Computed values

In-Ga-Zn oxide (amorphous, 3:1:2 metal atomic ratio), O atom (bonded to 1 Ga and 2 Zn at 1.81 to 1.90 Å), no defects, quench #7 | r2SCAN meta-GGA (remark: such values missed their lab check; a learned potential made the glass) | C_Q(¹⁷O) 5.25 MHz | electric-field-gradient (EFG) asymmetry η 0.46
c-indium oxide, pair made of the hydrogen interstitial and zinc replacing indium, charge +1, spin 1/2, on the In site with 6 O at a mean 2.19 Å, about C1 symmetry, nucleus: O with 3 In at 2.16 to 2.27 Å, with the most spin | HSE06 hybrid DFT | net p-electron spin within the atom's projector augmented-wave sphere 0.660 electrons
otherwise H-covered (11-20) surface of 4H-SiC, reaction PH3(g) → PH2* + H* (dissociative adsorption; PH2 goes to the Si atom and H to the C atom) at two bonded surface atoms (bare Si and bare C), 1.07 nm² simulation cell | HSE06-D3(BJ)//r2SCAN+rVV10 (remark: r2SCAN+rVV10 missed its lab check on barriers) | activation barrier relative to the adsorbed state 0.60 eV | apparent activation energy (TS relative to the separated reactants) -0.48 eV | backward reaction barrier 2.77 eV
CH2-bridged OSG (SiCOH) with CH2 at 25% of the bridging sites (modeled as Si32C16O48H32), reaction Si-O + HF → Si-F + H-O of one molecule with one Si-O bond, after reaction at a single site chosen for low TS energy (bond length 1.63 Å, attacked Si bound to 3 O and 1 C, leaving O bound to 2 Si at 138° to the reacting bond) | r2SCAN+rVV10 (remark: the glass is a bond-switching model) | distance of the departing oxygen atom from the attacked silicon atom 3.72 Å | interatomic distance from the attacked Si center to the F of the reacting molecule 1.60 Å | distance between the F of the molecule and the transferred H 1.67 Å | distance of the transferred hydrogen atom from the leaving oxygen atom 0.97 Å
the reaction Rh(EtCp)(CO)2(g) + 2 N2O(g) → Rh(s) + cyclo[C(CHCH3)CHCHCHCH](g) + 2 CO2(g) + 1/2 H2(g) + 2 N2(g) | rev-vdW-DF2 (remark: this method missed its lab check, putting depositions too far uphill) | reaction energy from total electronic energies -4.40 eV | Δ_rG at 200 °C, p_i = 1 bar for every gas -6.22 eV | Δ_rG at 300 °C, p_i = 1 bar for every gas -6.56 eV | Δ_rG at 400 °C, p_i = 1 bar for every gas -6.89 eV
surface step CH3C(CH2)(CH3)NH2* + O* → CH3C(CH)(CH3)NH2* + OH* on the (110) face of molybdenum | rev-vdW-DF2 | d(C–H) at the transition state for the bond being cleaved 1.56 Å | H-O separation at the saddle point for the nascent bond 1.19 Å | transition-state imaginary-mode wavenumber with immobile slab atoms, sign dropped 1311 cm⁻¹ | net Bader charge of the adsorbate at the transition state -1.43 e | change in forward activation energy on including zero-point energy -0.15 eV
surface step CCH2CHC* + O* → CCHCHC* + OH* on the (111) face of iridium | optB88-vdW//rev-vdW-DF2 (remark: the same calculation in rev-vdW-DF2 missed its lab check) | energy barrier measured from the isolated adsorbed reactants 1.52 eV
gaseous Fe(chd)(CO)2, name: dicarbonyl(1,3-cyclohexadiene)iron | r2SCAN-D4//ωB97X-D3(BJ) (remark: not checked against measurements) | VDE of the anion 2.21 eV
hydroxylated α-Al2O3(0001), with 15.3 bridging OH per nm², surface O atom (bonded to H and 2 Al, and to Al of the adsorbate; 0.1 Å above the adsorbate-free surface's top heavy atom) beside the adsorbed product of the step O-H* + O-AlMeCl* → (O)2AlCl* + CH4 (earlier: AlMe2Cl monomer binds at O-H and loses Me as CH4), coverage 0.73 per nm² | PBEsol ΔSCF on r2SCAN+rVV10 geometries (remark: its lab check passed, but had no case like this; the product may have lower forms) | O 1s binding energy (referenced to the vacuum level of the adsorbate-free surface, calibrated to one measured line) 537.22 eV | oxygen 1s core-electron binding energy shift (ΔCEBE) from the same level in the substrate 2.88 eV
decomposition of adsorbed Al(acac)I2 to adsorbed AlI2 and an adsorbed acetylacetonate ligand on the Al/Ir-terminated (110) surface of IrAl, acac: acetylacetonate | RPBE//rev-vdW-DF2 (remark: this method puts whole depositions too far uphill) | reaction energy E_rxn, non-interacting separate adsorbates 0.39 eV
a shorted capacitor of tetragonal (P4mm) BaTiO3 (001) between Co-ended CoAl(001) electrodes, 17 cation planes thick, ending in BaO, CsCl-type CoAl strained to fit the film, abrupt single-domain model | LDA on r2SCAN+rVV10 geometries (remark: the same calculation in r2SCAN+rVV10 missed its lab check; sensitive to spin; carriers spilled into the film in r2SCAN+rVV10, so barriers and fields reflect a pinned band edge, not the interface; includes any change in the interface's bonding) | change in the interfacial barrier E_C − E_F on ferroelectric switching (P away from minus toward the electrode) 0.58 eV
an extra Cl atom in amorphous Ti42Si8N50, mean over cells, no tunneling | r2SCAN + harmonic transition-state theory (remark: not checked against measurements; a most stable site has a host atom moved to another place, and a lower one may have been missed; the glass itself settled at a site, which makes this unsure; a site's energy may be too low, if the glass itself settled; the glass itself settled at a saddle, which makes this unsure; mostly host atoms move at a saddle, so the prefactor is poor; for H in metallic glasses such barriers are mostly above the measured ones; a learned potential made the glass; may be off by several orders of magnitude) | log10 diffusivity (m²/s, 25 °C) -71.5 | log10 diffusivity (m²/s, 100 °C) -58.6 | log10 diffusivity (m²/s, 400 °C) -35.6
gas-phase DI process e⁻ + In(SH)3 → 2e⁻ + In(SH)2⁺ + SH | ωB97M-V//ωB97X-D3(BJ) (remark: not checked against measurements) | thermochemical threshold E_th(0 K) 10.22 eV
amorphous SiO2 with 4.1 Si-CH3 per nm², F atom (bonded to Si of the surface) of reacted atomic F (bonded to the surface, from which CH3 came loose), coverage 0.69 per nm² | PBEsol ΔSCF on r2SCAN+rVV10 geometries (remark: its lab check passed, but had no case like this; one small patch, and a learned potential made the glass; other products may be lower) | F 1s binding energy (referenced to the vacuum level of the adsorbate-free surface, calibrated to one measured line) 691.82 eV
bare Ru(0001), bis(ethylcyclopentadienyl)ruthenium adsorbed on a full inhibitor layer of chlorotrimethylsilane (bound by SiMe3Cl → SiC3H8Cl* + ½ H2; 1.9 per nm²), less one molecule per cell,, 1.57 nm² cell | optB88-vdW//r2SCAN+rVV10 (remark: not checked against measurements; includes a rearrangement of the surface; the inhibitors move aside, over an unknown barrier; the reference layer relaxed to a lower form) | molecular ΔE_ads (negative for binding) -1.46 eV
polar orthorhombic Hf0.5Zr0.5O2 (space group 29) with cation-site Ca at 3.12% and compensating O vacancies on 1.56% of the O sublattice, (001) film, -2% biaxial strain, Zr16Hf15CaO63 SQS cell, homogeneous polarization switching via the tetragonal phase | r2SCAN+rVV10 (remark: this method missed its lab check; real films switch at far lower fields) | homogeneous-switching coercive field from the path's steepest slope, forward 10.7 MV/cm | intrinsic coercive field from max. dE/dP along the path, backward switching 8.5 MV/cm